Computed values

According to DFT (PBEsol), the MnFeB2(010) surface (space group Pmc21) (d_slab = 8.1 Å) has a mean NN distance of 1.922 Å, an extent of the slab's atomic coordinates along the surface normal of 6.869 Å and a smallest interatomic separation of 1.704 Å.

At the DFT (PBEsol) level, the FeVSi2(001) surface (space group P21) (d_slab = 9.1 Å) (remark: doubtful) shows a mean NN distance of 2.300 Å, an extent of the slab's atomic coordinates along the surface normal of 8.098 Å and a smallest interatomic separation of 2.255 Å.

At the DFT (PBE) level, the Cu2AlN2I(100) surface (space group I-4m2) (d_slab = 3.8 Å) shows a mean NN distance of 2.037 Å, an extent of the slab's atomic coordinates along the surface normal of 4.684 Å and a smallest interatomic separation of 1.847 Å.

According to DFT (PBE), the CuSi2P3(11-20) surface (space group P3m1) (d_slab = 7.5 Å) has a mean NN distance of 2.240 Å, an extent of the slab's atomic coordinates along the surface normal of 6.379 Å and a smallest interatomic separation of 2.151 Å.

According to PBE+D3(BJ), a sheet of α-SnO (space group P4/nmm) (1 layer) has a mean NN distance of 2.251 Å, a thickness between the outermost atoms of 2.366 Å and an a-axis length of 3.829 Å.

At the DFT (PBEsol) level, the ordered Hf0.5Ti0.5Ge0.5Si1.5(100) surface (space group C2) (d_slab = 8.6 Å) shows a mean NN distance of 2.550 Å, an extent of the slab's atomic coordinates along the surface normal of 6.508 Å and a smallest interatomic separation of 2.425 Å.

At the DFT (PBE) level, the TaWGe2Si2(100) surface (space group C2/m) (d_slab = 4.1 Å) shows a mean NN distance of 2.563 Å, an extent of the slab's atomic coordinates along the surface normal of 3.117 Å and a smallest interatomic separation of 2.527 Å.

According to DFT (PBEsol), the (001) surface of rock-salt ZrN (space group Fm-3m) (11.4 Å film) has a mean NN distance of 2.231 Å, an extent of the slab's atomic coordinates along the surface normal of 9.220 Å and a smallest interatomic separation of 2.162 Å.

At the DFT (PBE) level, the ZnZr2(101) surface (space group I4/mmm) (d_slab = 6.3 Å) shows a mean NN distance of 2.958 Å, an extent of the slab's atomic coordinates along the surface normal of 4.782 Å and a smallest interatomic separation of 2.936 Å.

According to DFT (PBE), the ordered InP0.5As0.5(110) surface (space group I-42d) (d_slab = 8.6 Å) has a mean NN distance of 2.584 Å, an extent of the slab's atomic coordinates along the surface normal of 7.024 Å and a smallest interatomic separation of 2.547 Å.

According to DFT (PBE), the NbCrP(001) surface (space group Pnma) (d_slab = 3.7 Å) has a mean NN distance of 2.403 Å, an extent of the slab's atomic coordinates along the surface normal of 2.438 Å and a smallest interatomic separation of 2.266 Å.

At the DFT (PBEsol) level, the CrSi2-type tantalum digermanide(0001) surface (d_slab = 6.7 Å) shows a mean NN distance of 2.643 Å, an extent of the slab's atomic coordinates along the surface normal of 4.809 Å and a smallest interatomic separation of 2.561 Å.

At the DFT (PBEsol) level, the ordered Ta0.25Nb0.75(110) surface (space group Fm-3m) (d_slab = 9.3 Å) shows a mean NN distance of 2.746 Å, an extent of the slab's atomic coordinates along the surface normal of 6.776 Å and a smallest interatomic separation of 2.734 Å.

At the DFT (PBEsol) level, the ordered Cd0.8Hg0.2Te(11-20) surface (space group R3m) (d_slab = 9.2 Å) shows a mean NN distance of 2.768 Å, an extent of the slab's atomic coordinates along the surface normal of 7.463 Å and a smallest interatomic separation of 2.759 Å.

At the DFT (PBEsol) level, the (010) surface of C54 TiSi2 (space group Fddd) (12.3 Å film) shows a mean NN distance of 2.504 Å, an extent of the slab's atomic coordinates along the surface normal of 11.26 Å and a smallest interatomic separation of 2.476 Å.

At the DFT (PBEsol) level, the (010) surface of SrCuFeO3 (space group Amm2) (7.9 Å film) shows a mean NN distance of 1.961 Å, an extent of the slab's atomic coordinates along the surface normal of 6.174 Å and a smallest interatomic separation of 1.823 Å.

According to DFT (PBEsol), the MgLuYAl(110) surface (space group F-43m) (d_slab = 5.1 Å) has a mean NN distance of 3.022 Å, an extent of the slab's atomic coordinates along the surface normal of 3.425 Å and a smallest interatomic separation of 2.930 Å.

At the r2SCAN meta-GGA level, the (10-10) surface of ZrOs2 (space group P63/mmc) (9.0 Å film) shows a mean NN distance of 2.632 Å, an extent of the slab's atomic coordinates along the surface normal of 7.588 Å and a smallest interatomic separation of 2.396 Å.

At the DFT (PBEsol) level, the zinc-blende cadmium(II) selenide(110) surface (space group F-43m) (d_slab = 10.8 Å) shows a mean NN distance of 2.592 Å, an extent of the slab's atomic coordinates along the surface normal of 8.966 Å and a smallest interatomic separation of 2.567 Å.

At the r2SCAN meta-GGA level, the (11-20) surface of anti-CdCl2-type Cs2O (space group R-3m) (10.3 Å film) shows a mean NN distance of 2.710 Å, an extent of the slab's atomic coordinates along the surface normal of 8.696 Å and a smallest interatomic separation of 2.602 Å.

According to DFT (PBE), the MnP-type palladium monosilicide(001) surface (space group Pnma) (d_slab = 9.3 Å) has a mean NN distance of 2.440 Å, an extent of the slab's atomic coordinates along the surface normal of 8.160 Å and a smallest interatomic separation of 2.415 Å.

At the rev-vdW-DF2 level, a sheet of GeBi2S2Te2 (space group R3m) (2L) shows a mean NN distance of 2.875 Å, a thickness between the outermost atoms of 24.04 Å and an average interlayer spacing of 13.39 Å.

At the DFT (PBEsol) level, the (100) surface of HfNi2Si2 (space group I4/mmm) (9.3 Å film) shows a mean NN distance of 2.335 Å, an extent of the slab's atomic coordinates along the surface normal of 7.836 Å and a smallest interatomic separation of 2.202 Å.

According to DFT (PBE), the PbCdTe2(100) surface (space group Pmn21) (d_slab = 6.8 Å) has a mean NN distance of 2.965 Å, an extent of the slab's atomic coordinates along the surface normal of 4.476 Å and a smallest interatomic separation of 2.880 Å.

According to DFT (PBEsol), the rutile ruthenia(001) surface (d_slab = 4.6 Å) has a mean NN distance of 1.863 Å, an extent of the slab's atomic coordinates along the surface normal of 2.947 Å and a smallest interatomic separation of 1.841 Å.

According to PBE+D3(BJ), a sheet of InSbSeTe2 (space group R3m) (1L) has a mean NN distance of 2.922 Å, a thickness between the outermost atoms of 6.812 Å and an a-axis length of 4.162 Å.

At the DFT (PBE) level, a (11-20) film of Sb (elemental antimony) (t ≈ 11 Å, outermost Sb atoms replaced with As) shows a mean NN distance of 2.629 Å, a thickness between the outermost atoms of 7.934 Å and a first-neighbor distance from a substitutional site to the film's host atoms of 2.830 Å.

According to DFT (PBEsol), the (11-20) surface of CdPbSeTe (space group P3m1) (9.2 Å film) has a mean NN distance of 2.703 Å, an extent of the slab's atomic coordinates along the surface normal of 7.365 Å and a smallest interatomic separation of 2.579 Å.

At the DFT (PBEsol) level, the RhPt(11-20) surface (space group R-3m) (d_slab = 8.2 Å) shows a mean NN distance of 2.625 Å, an extent of the slab's atomic coordinates along the surface normal of 6.692 Å and a smallest interatomic separation of 2.577 Å.

At the PBE+D3(BJ) level, a sheet of MoSeTe (space group Pm) (2L) shows a mean NN distance of 2.605 Å, a thickness between the outermost atoms of 23.65 Å and an average interlayer spacing of 13.25 Å.

According to DFT (PBEsol), a (110) film of NiAl (nickel monoaluminide) (t ≈ 12 Å, outermost Al atoms replaced with Si) has a mean NN distance of 2.432 Å, a thickness between the outermost atoms of 9.994 Å and a first-neighbor distance from a substitutional site to the film's host atoms of 2.387 Å.

At the DFT (PBEsol) level, the Ir3Pt(0001) surface (space group P63/mmc) (d_slab = 6.7 Å) shows a mean NN distance of 2.692 Å, an extent of the slab's atomic coordinates along the surface normal of 4.481 Å and a smallest interatomic separation of 2.685 Å.